Calculated properties

- AlB2-type MgB2 [P6/mmm]: r2SCAN calculated band gap 0.00 eV [lab value: band gap = 0 eV (a metal, no gap)]
- Ni5Cr2O8 [Immm]: r2SCAN+U volume 9.6 Å³/atom
- C13Ta15 [No. 71]: PBEsol density 14.73 g/cm³, energy above competing phases 44 meV/atom, states at Fermi level 0.29 per eV per atom
- Cs3Mo2O24S6Ti [No. 2]: r2SCAN+U volume 15.9 Å³/atom
- FGaO [No. 59]: r2SCAN+rVV10 volume 10.6 Å³/atom
- ScSnF5·H2O [No. 8]: r2SCAN+rVV10 shear modulus 21 GPa, Young's modulus 51 GPa
- Na5InC12(BH4)2 [No. 11]: r2SCAN+rVV10 formation energy -0.15 eV/atom
- GeIn2Te [No. 115]: r2SCAN+rVV10 shear modulus 21 GPa, Young's modulus 55 GPa
- Al4BiSb3 [No. 31]: r2SCAN+rVV10 magnetic moment 0.00 μB/atom
- CuAlBPN4 [I-4]: r2SCAN+rVV10 calculated least direct gap 3.15 eV
- (111)-oriented Fe2PdPt surface [No. 123]: r2SCAN work function 4.62 eV
- Ge6IrY2 [No. 64]: r2SCAN formation energy -0.63 eV/atom
- (001)-oriented BiO7W2 surface [No. 139]: r2SCAN+rVV10 work function 6.28 eV
- scheelite zirconium germanate: HSE06 calculated band gap 5.78 eV
- AlF15Rh2Y2 [No. 167]: r2SCAN density 4.28 g/cm³, energy above competing phases 49 meV/atom, cohesive energy 5.04 eV/atom
- B6Ba2BrCo6Gd2 [No. 129]: r2SCAN density 6.72 g/cm³, energy above competing phases 63 meV/atom, cohesive energy 5.17 eV/atom, states at Fermi level 0.35 per eV per atom